{"formula": "gas-phase ligand-exchange reaction WF6 + GeH4 → WHF5 + GeH3F", "xc": "r2SCAN-D4//ωB97X-D3(BJ)", "remark": "not checked against measurements", "enthalpic barrier at 298 K from infinitely separated reactants along the singlet reaction path [kJ/mol]": 136.0}
{"formula": "cubic diindium trioxide", "case": "iron incorporated on the indium sublattice (Fe_In), In(S6) site, +1 charge state, 4 unpaired electrons, without free-carrier scattering, defect density 1×10^20 cm^-3", "xc": "PBEsol (partly with r2SCAN force constants) + T-matrix and Boltzmann transport", "remark": "the same calculation in r2SCAN missed its lab check on dopants that give free carriers; the defect's scattering is probably a little low; leaves out scattering by the defect's spin or reorientation; the change in the bonds probably reaches beyond the atoms calculated", "κph at 300 K for a 20 nm phonon-boundary scattering length [W/m·K]": 3.28, "κph at 300 K for a 100 nm phonon-boundary scattering length [W/m·K]": 5.30, "κph at 300 K for a 1000 nm phonon-boundary scattering length [W/m·K]": 8.81}
{"formula": "HfZrO4", "sg": "Pc", "case": "Ga on Hf's site next to W on Hf's site, polar orthorhombic phase, Hf and Zr in alternate (001) planes, charge -1, spin 1, about C1 symmetry, nucleus: Hf with 7 O at 2.04 to 2.26 Å, 3.53 Å from the atom with the most spin", "xc": "hybrid DFT (HSE06)", "spin density integrated over the atom's Voronoi cell [electrons]": 0.003, "d-orbital spin population in the atom's PAW sphere [electrons]": 0.002}
{"formula": "vacancy-compensated Li-doped Pca2₁ HfO2, Li on 6.25% of cation sites and vacancies on 4.69% of O sites", "case": "stress-free, one Hf30Li2O61 SQS, homogeneous ferroelectric reversal along the tetragonal-mediated path", "xc": "r2SCAN+rVV10", "remark": "the tetragonal structure is distorted", "V/N_cation at the transition state [Å^3]": 33.20, "calculated VBM–CBM gap (at the transition state) [eV]": 4.64}